Computed values

We ran r2SCAN+rVV10 on the reaction ZnH* + F* → Zn vacancy + ZnHF(g) at a top Zn atom (originally bonded to 4 F and 1 O) on fluorinated wurtzite ZnO(10-10), with 11.9 F per nm² (1.34 nm² cell) (remark: not checked against measurements; a state may be metastable; the surface is metastable, as it has a lower form) and found that its E_des(etch product) is 1.92 eV.
We ran r2SCAN+rVV10 on the reaction O-H* + SiH(NMe2)3 → O-SiH(NMe2)2* + HNMe2 (SiH(NMe2)3 = tris(dimethylamino)silane) at a full inhibitor layer of (dimethylamino)trimethylsilane (bound by SiMe3(NMe2) + H* → SiC3H9* + C2H7N; 2.8 per nm²), less one molecule per cell, on amorphous SiO2 with 4.1 OH per nm² (1.45 nm² cell) (remark: an unconfirmed saddle; one patch of a glass that a learned potential made; the slab has a lower form) and found that its transition-state Bader charge of the reacting O atom is -1.59 e, its transition-state Bader charge of the reacting H atom is 0.53 e, its transition-state Bader charge of the reacting Si atom is 3.09 e and its transition-state Bader charge of the reacting N atom is -1.38 e.
When a surface Ru atom (bonded to 9 Ru, and to S of the adsorbate; level with the adsorbate-free surface's top heavy atom) beside reacted thiophene (rearranged) on bare Ru(0001) (coverage 0.99 per nm²) is calculated with PBEsol ΔSCF on r2SCAN+rVV10 geometries (remark: its lab check passed, but had no case like this; other products may be lower), the binding energy of the Ru 3d5/2 photoemission line (zero at the Fermi level, calibrated using one measured line) is 279.78 eV and the ruthenium 3d5/2 core-electron binding energy shift (ΔCEBE) from the same level in the substrate is -0.22 eV.
When an O atom (bonded to 4 Zn; 3.72 Å from the defect) at an O vacancy holding one H (charge +1; as H on metal; the missing O was bonded to 1 In and 3 Zn; nearest metals Zn at 1.9 Å, In at 1.9 Å, Zn at 2.0 Å, Zn at 3.1 Å and Zn at 3.2 Å) in low-density amorphous InGaZnO4 (4.75 g/cm³) is calculated with HSE06 on r2SCAN geometries (remark: such values missed their lab check; a learned potential made the glass), the ¹⁷O C_Q is -2.83 MHz.
We ran r2SCAN+rVV10 on an adsorbed Co monomer on compressively strained Cu(100) (1.5%, biaxial) and found that its shortest adatom–Cu bond length at the global-minimum site is 2.40 angstrom, its zad − z_top(clean) at the lowest-energy site is 1.64 angstrom, its Bader charge in the ground-state adsorption site is 0.15 e and its abs(μ_spin) on the adatom (Hirshfeld, lowest site) is 2.13 μ_B.
We ran r2SCAN-D4//PBE0-D3(BJ) on the gas-phase reaction [Sr(OMe)2]2 → 2 Sr(OMe)2 (remark: not checked against measurements) and found that its dissociation enthalpy at 298 K is 226.9 kJ/mol.
We ran r2SCAN on r2SCAN+rVV10 geometries on a C atom (bonded to O and S, and to Ir of the surface) of intact adsorbed COS on Ir(111), with a quarter layer of O in fcc hollows (2×2) (coverage 0.98 per nm²) (remark: at best metastable, as a reacted form is lower) and found that its ground-state partial charge on C from Bader analysis is 0.87 e, its atoms-in-molecules (AIM) charge on C with the core vacancy present and its charge counted is 0.05 e and its Bader electrons gained by the adsorbate upon core-hole creation (overestimates the charge transfer) is 0.97.
When a self-supporting film (orientation (0001), thickness 2.98 nm) of WC (tungsten monocarbide) (P-6m2) (21 atomic layers, both faces W-terminated, 300 K, current along [11-20]) is calculated with RPBE on rescaled r2SCAN geometries (remark: not checked against measurements), the width-normalized ballistic conductance is 12.1 G₀/nm, the ballistic Landauer conductance per cross-sectional area G/A is 0.313 ×10¹⁵ S/m², the ballistic conductance per area normalized to the bulk value is 1.14 and the conductivity ratio σ/σ_bulk assuming equal, constant relaxation times is 1.10.